Computed values

crystal, method, activation barrier from the adsorbed reactant [eV], energy of the transition state relative to the gas-phase reactant [eV]
the reaction AlH3(N(CH3)3)* → AlH2(N(CH3)3)* + H* on Al-terminated γ-TiAl(110), RPBE//rev-vdW-DF2, 0.30, -0.74